DFT results

Calculations on the Ca-Mg-La compound Ca2Mg3La (P4/mmm, No. 123) with GGA-PBEsol yield a lowest zone-center optical phonon frequency (negative if imaginary) of 78.16 cm⁻¹, a ρab (phonon-limited, 300 K) of 55.26 μΩ·cm, a ρc (phonon-limited, 300 K) of 93.02 μΩ·cm, a λep of 0.822 and a mean free path le of conduction electrons at room temperature of 4.052 nm.
With PET-OMAD-S (machine-learned potential), we obtain for the gallium aluminum phosphide GaAlP2 (P3m1, No. 156) (shear strain of +1.2% between the [1-100] and [0001] directions) a direction-averaged lattice contribution to the thermal conductivity at room temperature of 42.14 W/m·K, a κph(300 K) perpendicular to the c axis of 45.57 W/m·K, a c-axis lattice thermal conductivity at room temperature of 35.27 W/m·K and an average lattice thermal conductivity of the isotopically pure crystal at room temperature of 43.08 W/m·K.
Calculations on NaHSe (I4mm) with HSEsol yield a calculated band gap of 3.0 eV.
With r²SCAN+D3(BJ), we obtain for the titanium telluride TiTe3 (P21/m, No. 11) a mass per unit volume of 6.598 g/cm³, an average nearest-neighbor distance ⟨dNN⟩ of 2.805 Å, a cell parameter a of 5.891 Å, a b-axis lattice constant of 3.742 Å, a cell parameter along the c axis of 9.968 Å and a conventional-cell β of 99.45 degrees.